{"formula": "YAl2InN4", "sg": "Cmmm", "xc": "HSE06", "remark": "doubtful: it includes the strain energy of another functional's geometry", "YAl3N4–YIn3N4 mixing energy (Cmmm endmembers as reference) [meV per atom]": 209.1}